Calculated properties

| formula | symmetry | system | functional | remark | result |
|---|---|---|---|---|---|
| HfZrO4 (HZO) | No. 7 | (N_O–Y_Zr) defect complex, polar orthorhombic phase, Hf and Zr in alternate (001) planes, charge +1, spin 1/2, on the O site with 2 Hf and 1 Zr at a mean 2.11 Å, about C1 symmetry, nucleus: O with 1 N at 1.36 Å, 1 Hf at 2.10 Å and 1 Zr at 2.26 Å, 1.36 Å from the atom with the most spin | r2SCAN on HSE06 geometries | in a test radical the isotropic part was over 25% off the all-electron value | isotropic ¹⁷O hyperfine coupling a -34.6 MHz; axial ¹⁷O hyperfine coupling b (A∥ = a + 2b) -38.8 MHz |
| sapphire (aluminium oxide) | - | (Ga_Al–V_Al) defect complex, charge 0, spin 3/2, about C1 symmetry, nucleus: O with 4 Al at 1.86 to 2.07 Å, 5.56 Å from the atom with the most spin | DD-PBE0 on HSE06 geometries | a state with opposed spins is lower; the ground state is unsure | isotropic ¹⁷O hyperfine coupling a -12.8 MHz; axial ¹⁷O hyperfine coupling b (A∥ = a + 2b) -8.01 MHz; quadrupole coupling eQVzz/h of ¹⁷O 3.40 MHz; net spin on the atom (in its Voronoi cell) 0.136 electrons |
| monoclinic ZrO2 | P21/c | Si on Zr's site next to Ta on Zr's site, charge 0, spin 1/2, about C1 symmetry, nucleus: O with 1 Si at 1.67 Å and 2 Zr at 2.12 to 2.20 Å, 1.67 Å from the atom with the most spin | HSE | this charge is never the stable one | isotropic ¹⁷O hyperfine coupling a -47.9 MHz; axial ¹⁷O hyperfine coupling b (A∥ = a + 2b) -9.17 MHz; quadrupole coupling eQVzz/h of ¹⁷O -2.90 MHz; field-gradient asymmetry η 0.58; net spin on the atom (in its Voronoi cell) 0.054 electrons; net s spin on the atom (in its PAW sphere) 0.005 electrons |
| HfO2 | Pca21 | N on O's site next to interstitial H, charge +1, spin 1/2, on the O site with 3 Hf at a mean 2.10 Å, about C1 symmetry, nucleus: O with 3 Hf at 2.08 to 2.18 Å, 1 H at 2.31 Å and 1 N at 2.37 Å, 2.37 Å from the atom with the most spin | HSE | this charge is never the stable one; the electron may be partly the host's own | isotropic ¹⁷O hyperfine coupling a -46.7 MHz; axial ¹⁷O hyperfine coupling b (A∥ = a + 2b) -36.0 MHz; quadrupole coupling eQVzz/h of ¹⁷O -2.13 MHz; field-gradient asymmetry η 0.36; net spin on the atom (in its Voronoi cell) 0.216 electrons; net s spin on the atom (in its PAW sphere) 0.007 electrons |